{"formula": "ZnI2", "case": "sheet", "xc": "GGA-PBEsol", "harmonic average of the effective mass of holes over crystal directions [m0]": 0.426}